* Cu2GeTe3 in Imm2, -0.75% uniaxial strain along [001]: r²SCAN-L density of states within about 0.2 eV of the Fermi energy 0.174 states/eV per atom
* ScHfIr2 in Fm-3m, cubic: AM05+SOC density of states within about 0.2 eV of the Fermi energy 0.761 states/eV per atom, average Fermi velocity 4.600 10⁵ m/s
* Si3C2 in Cm, monoclinic: LDA density of states within about 0.2 eV of the Fermi energy 0.147 states/eV per atom
* AuPbBi in F-43m, cubic, lattice fixed to that of AuSnBi: rev-vdW-DF2 density of states within about 0.2 eV of the Fermi energy 0.384 states/eV per atom, average Fermi velocity 8.470 10⁵ m/s
* AuAsTe4 in C2/m, monoclinic, at a pressure of 6 GPa: r²SCAN+SOC density of states within about 0.2 eV of the Fermi energy 0.426 states/eV per atom
* VW3 in Fm-3m: r2SCAN density of states within about 0.2 eV of the Fermi energy 0.390 states/eV per atom, average Fermi velocity 7.257 10⁵ m/s, intraband plasma frequency ωp (isotropic average) 6.870 eV, direction-averaged ρλ 9.305 10⁻¹⁶ Ω m²
* Ti2NbAu in P4/mmm: r²SCAN+SOC density of states within about 0.2 eV of the Fermi energy 1.034 states/eV per atom, average Fermi velocity 3.291 10⁵ m/s
* TiHfMoSi6 in P2, monoclinic: vdW-DF-cx density of states within about 0.2 eV of the Fermi energy 0.264 states/eV per atom